At the r2SCAN level, calcium palladium hydride (CaPd2H) (space group I4/mmm, tetragonal) shows a magnetic moment of 0.0 Bohr magnetons per atom.
According to r²SCAN+rVV10, bismuth scandium bromide (BiScBr6) (space group R3, rhombohedral) has a magnetic moment of 0.0 Bohr magnetons per atom.